compound, system, method, remark, quadrupole coupling C_Q of ¹⁷O [MHz]
low-density a-InGaZnO4 (ρ = 5.53 g/cm³), "O atom (bonded to 2 Ga and 2 Zn; to 2 Ga and 1 Zn without the defect; 3.19 Å from the defect) at an O vacancy (charge 0; the missing O was bonded to 1 In and 2 Ga; nearest metals Ga at 1.6 Å, In at 1.7 Å, Ga at 2.5 Å, Zn at 3.0 Å and Ga at 3.5 Å)", HSE06 on r2SCAN geometries, such values missed their lab check; a learned potential made the glass, 3.95